Simulation summary

HSE06 on r2SCAN geometries predicts that an O atom (bonded to 2 In and 1 Ga; 2.47 Å from the defect) at an O vacancy (charge 0; the missing O was bonded to 1 In and 2 Ga; nearest metals Ga at 1.6 Å, Ga at 1.6 Å, In at 2.1 Å, Zn at 3.2 Å and In at 3.2 Å) in amorphous mixed oxide of indium, gallium and zinc in the atomic proportions 2:1:1 (remark: such values missed their lab check; a learned potential made the glass) has a C_Q (e²qQ/h) of ¹⁷O of 5.44 MHz.
HSE06 on r2SCAN+rVV10 geometries gives wurtzite Al0.75Sc0.25N with Y on 8.33% of the cation sites ((0001) film at +3% biaxial strain, one quasi-random Al32Sc12Y4N48 cell, lowest unconstrained path found for polarization reversal in 48 formula units) a calculated band-gap energy (at the transition state) of 3.50 eV.
CCSD(T)//ωB97X-D3(BJ) gives the gas-phase ion-pair formation e⁻ + ZnH(SiH3) → ZnH⁺ + SiH3⁻ + e⁻ (remark: not checked against measurements) a thermodynamic energy threshold E_thr at 0 K of 9.43 eV.
ωB97M-V//ωB97X-D3(BJ) gives gaseous CHFClI (name: chlorofluoroiodomethane) an I 5p character of the orbital vacated on vertical ionization of 92 %, a Cl 3p character of the orbital vacated on vertical ionization of 7 % and an RMS radius of the vertically ionized orbital of 1.6 Å.
PBEsol (partly with r2SCAN force constants) + T-matrix and Boltzmann transport gives zinc substituting for aluminum (Zn_{Al}) in aluminum arsenide (net charge -1 per defect, number density 1 x 10^20/cm^3, scattering by free charge carriers excluded) (remark: the same calculation in r2SCAN missed its lab check on dopants that give free carriers; the defect's scattering is probably a little low) a lattice thermal conductivity (LTC) at T = 200 K of 61.7 W/m·K, a lattice thermal conductivity (LTC) at T = 400 K of 32.3 W/m·K and a lattice thermal conductivity (LTC) at T = 600 K of 21.5 W/m·K.
HSE06 hybrid DFT gives one F atom replacing one O atom in amorphous In-Ga-Zn oxide (In:Ga:Zn atomic ratio 10:1:1) (mean value over the sites) (remark: a learned potential made the glass; not checked against measurements; the sites that gave a value needn't be typical) an energy change on filling the oxygen vacancy from ½F2 (charge 0 before and +1 after, Fermi level at the conduction band edge, negative if favourable) of -4.65 eV.
r2SCAN+rVV10//rev-vdW-DF2 predicts that the reaction MoF5* + BH2* → MoF4* + BH2F* on Mo(110) precovered with 23.2 B per nm² (1.12 nm² cell) (remark: the same calculation in rev-vdW-DF2 missed its lab check on clean surfaces' barriers; a ligand has nearly left the adsorbed molecule; an adsorbed state may be short-lived; the barrier may be too low, as DFT didn't follow the whole path; only an estimate, as no saddle converged; further bonds break past the saddle) has an activation energy relative to the separately adsorbed reactants of 0.72 eV.
DD-PBE0 on HSE06 geometries predicts that manganese substituting for gallium (Mn_{Ga}) in IGZO (P2/m, #10) (Ga and Zn ordered in rows, charge 0, spin 2, about Cs symmetry, nucleus: Ga with 5 O at 1.90 to 2.08 Å, 3.03 Å from the atom with the most spin) (remark: the isotropic part lacks core polarization) has a ⁶⁹Ga isotropic hyperfine coupling of 15.7 MHz and an axial hyperfine coupling constant b of ⁶⁹Ga (with A∥ = a + 2b) of 0.98 MHz.